{"formula": "CaBi2Ta2O9", "sg": "Cmc21", "case": "electrons", "xc": "r²SCAN + spin-orbit coupling", "peak thermoelectric power factor per relaxation time at 300 K [×10¹⁰ W/(m K² s)]": 6.6, "peak thermoelectric power factor per relaxation time at 600 K [×10¹⁰ W/(m K² s)]": 20, "peak thermoelectric power factor per relaxation time at 900 K [×10¹⁰ W/(m K² s)]": 33}